DFT results

Within r²SCAN+D4, NaGaH4 (sodium gallium hydride) [F-43m, No. 216] is found to have a lowest q = 0 optical phonon frequency ν_opt (minus sign if imaginary) of -421.5 cm-1, a direction-averaged optical dielectric constant of 2.997, a n∞ (orientational average) of 1.731 and a birefringence n∥ − n⊥ relative to the optic axis of 0.000. Within r²SCAN+D3(BJ), ScHBrI [R3m] is found to have a lowest q = 0 optical phonon frequency ν_opt (minus sign if imaginary) of 90.14 cm-1. NaTaN2 [R-3m, No. 166] was studied in DFT-PBEsol, where its lowest q = 0 optical phonon frequency ν_opt (minus sign if imaginary) equals 62.60 cm-1. ZrTiGe [I4/mmm] was studied in PET-OMat-S (machine-learned potential), where its lowest q = 0 optical phonon frequency ν_opt (minus sign if imaginary) equals 116.7 cm-1. Cu2VTeS3 [Cm, No. 8] (+1.5% (001) biaxial strain, out-of-plane dimension fixed) was studied in rVV10, where its lowest q = 0 optical phonon frequency ν_opt (minus sign if imaginary) equals 72.49 cm-1. Hg3ZnTe4 [Pm, No. 6] was studied in Stillinger-Weber (force field), where its lowest q = 0 optical phonon frequency ν_opt (minus sign if imaginary) equals 39.25 cm-1. Within DFT-PBEsol, In4HgSeTe2 [P2/m, No. 10] (at a pressure of 2 GPa) is found to have a lowest q = 0 optical phonon frequency ν_opt (minus sign if imaginary) of 27.22 cm-1. Within DFT-HSE06, In2BNP2 [Cm, No. 8] is found to have a lowest q = 0 optical phonon frequency ν_opt (minus sign if imaginary) of 81.95 cm-1. Within DFT-HSE06, Cu3Au-type NbIr3 ((001) in-plane biaxial strain of +2.25%) is found to have a lowest q = 0 optical phonon frequency ν_opt (minus sign if imaginary) of 122.0 cm-1. Bi2S3 (bismuth sulfide) [R-3m, No. 166] was studied in rVV10, where its lowest q = 0 optical phonon frequency ν_opt (minus sign if imaginary) equals 40.96 cm-1, its isotropic average of the lattice thermal conductivity tensor at 300 K equals 2.532 W m-1 K-1, its lattice thermal conductivity κ⊥ (normal to c) at 300 K equals 3.212 W m-1 K-1, its κph ∥ c at 300 K equals 1.172 W m-1 K-1 and its average lattice thermal conductivity of the isotopically pure crystal at 300 K equals 2.534 W m-1 K-1. Experimentally, Bi2S3 (Pnma) has a thermal conductivity of 0.92 W/(m K) (polycrystal, 323 K, undoped, spark plasma sintered, total) and a thermal conductivity of 2 W/(m K). Within PET-MAD-S 1.6 (machine-learned potential), CdAt3 [C2, No. 5] is found to have a lowest q = 0 optical phonon frequency ν_opt (minus sign if imaginary) of 23.46 cm-1. Within r²SCAN+rVV10, VSn3S5Se3 [Pm] is found to have a lowest q = 0 optical phonon frequency ν_opt (minus sign if imaginary) of -140.6 cm-1. Within MACE-MPA-0 (machine-learned potential), Cd2Zn3S2Se3 [Imm2] is found to have a lowest q = 0 optical phonon frequency ν_opt (minus sign if imaginary) of 31.60 cm-1. Within DFT-r2SCAN, LuScTi4Co6 [I4/mmm, No. 139] is found to have a lowest q = 0 optical phonon frequency ν_opt (minus sign if imaginary) of 95.43 cm-1. Within r²SCAN+rVV10, TlNbOBr4 [C2, No. 5] ([010]–[100] shear strain: +1.8%) is found to have a lowest q = 0 optical phonon frequency ν_opt (minus sign if imaginary) of 30.09 cm-1. Within optB88-vdW, CdI2-type silicon disulfide (uniaxial strain ε = -1% along [11-20]) is found to have a lowest q = 0 optical phonon frequency ν_opt (minus sign if imaginary) of 224.5 cm-1. In3GaAsPSb2 [Cm] (-1% biaxial strain in the (001) plane) was studied in DFT-PBEsol, where its lowest q = 0 optical phonon frequency ν_opt (minus sign if imaginary) equals 32.86 cm-1. Within DFT-r2SCAN, CsRb2Ir3S6 [Cm] is found to have a lowest q = 0 optical phonon frequency ν_opt (minus sign if imaginary) of 71.84 cm-1. Within PET-OMat-S (machine-learned potential), Nb3MoRu2 [P4/mmm] is found to have a lowest q = 0 optical phonon frequency ν_opt (minus sign if imaginary) of 86.04 cm-1. NaHf2N3 [P-3m1, No. 164] ((0001) in-plane biaxial strain of +0.5%) was studied in DFT-PBEsol, where its lowest q = 0 optical phonon frequency ν_opt (minus sign if imaginary) equals 70.85 cm-1. Ir5Cd [P4/mmm, No. 123] (with the lattice vectors of Pt5Cd) was studied in DFT-HSE06, where its lowest q = 0 optical phonon frequency ν_opt (minus sign if imaginary) equals 62.73 cm-1. Within PET-OMat-S (machine-learned potential), ScBrI2 [P2_1/m, No. 11] (remark: doubtful: it relaxed to a cell whose proportions differ from the given one's by over 8%) is found to have a lowest q = 0 optical phonon frequency ν_opt (minus sign if imaginary) of 11.37 cm-1. Within DFT-HSE06, ScTiP2 [R-3m, No. 166] (at a pressure of 10 GPa) is found to have a lowest q = 0 optical phonon frequency ν_opt (minus sign if imaginary) of 235.6 cm-1. Within DFT-r2SCAN, LuSi2NbO8 [I-4m2] is found to have a lowest q = 0 optical phonon frequency ν_opt (minus sign if imaginary) of 125.0 cm-1, an isotropic average of the lattice thermal conductivity tensor at 300 K of 14.40 W m-1 K-1, a lattice thermal conductivity κ⊥ (normal to c) at 300 K of 14.38 W m-1 K-1, a κph ∥ c at 300 K of 14.43 W m-1 K-1 and an average lattice thermal conductivity of the isotopically pure crystal at 300 K of 14.42 W m-1 K-1.